Computed values

crystal & system & functional & remark & stable charge with the Fermi level at the VBM of 4H-SiC [e] & stable charge with the Fermi level at the CBM of 4H-SiC [e] \\
\hline
Si vacancy near the SiO₂/4H-SiC(0001) and (000-1) interfaces & depth 3.2 Å in the 4H-SiC, SiO₂ on Si-face (0001), interface 1 & TASK & one site in one model; shallow levels aren't counted; the defect moves or rebonds away from this site & 2 & -4 \\